First-principles data

Task: estimate the DFT (PBE) result for a film, in (010) orientation, of Ca₂AgSi (about 8 Å thick (on the ordered crystal's own axes), with Cd for the outermost Ag).
Answer: mean nearest-neighbour distance 2.855 Å, vertical distance between the top and bottom atoms 6.513 Å and substituent–host NN distance in the slab 2.596 Å